First-principles data

[r2SCAN meta-GGA] LaNi2Ga2 in I4/mmm, No. 139: volume = 17.6 Å³ per atom
[r2SCAN meta-GGA] Na3Bi2SbTe6 in C2/m, No. 12: volume = 32.6 Å³ per atom